First-principles data

r2SCAN predicts that Pb2Pt (I4/mcm, tetragonal) has a density of states within about 0.2 eV of the Fermi energy of 0.486 states/eV per atom.

rev-vdW-DF2 gives the Mo6W3Nb(100) surface (P21/m, monoclinic) (14.9 Å thick) a density of states within about 0.2 eV of the Fermi energy of 0.740 states/eV per atom.

PBEsol gives the Pd3V2(001) surface (Cmcm, orthorhombic) (6.5 Å thick) (remark: doubtful) a density of states within about 0.2 eV of the Fermi energy of 1.228 states/eV per atom, a spin polarisation in the vicinity of the Fermi level of 13.68 % and a largest atomic spin magnetic moment of 1.071 Bohr magnetons.

SCAN+rVV10 predicts that the Al2PAs(11-20) surface (R-3m, rhombohedral) (9.0 Å thick) has a density of states within about 0.2 eV of the Fermi energy of 0.122 states/eV per atom.

MS-B86bl predicts that a two-dimensional crystal of TiHf2Se4Te2 (Cm, monoclinic) (layer number N = 1) has a density of states within about 0.2 eV of the Fermi energy of 0.240 states/eV per atom.

PBEsol gives the (10-10) surface of Mg2Tl (P-62m) (14.1 Å film) (remark: doubtful) a density of states within about 0.2 eV of the Fermi energy of 0.374 states/eV per atom.

HSE06 predicts that the (001) surface of PdAgF4 (P21/c) (5.6 Å film) (remark: doubtful: a missing or small moment may come from starting with too little spin, or none) has a density of states within about 0.2 eV of the Fermi energy of 0.492 states/eV per atom.

HSE06 predicts that the SnCuNb(010) surface (Pnma, orthorhombic) (3.9 Å thick) has a density of states within about 0.2 eV of the Fermi energy of 0.440 states/eV per atom.